Simulation summary

formula, system, theory, remark, electron barrier shift (positive for an increase in effective work function) [eV]
Y_Hf substitutional defect in the TiN(001)/m-HfO2(010)/TiN(001) heterostructure with 3.7 O/nm² in excess, "distance 2.8 Å to the electrode's outermost atomic plane, interface 1, bonds to 6 O, 9.4×10¹³ cm⁻²", PBEsol, one site in one model; only its sign was checked against measurements, 0.19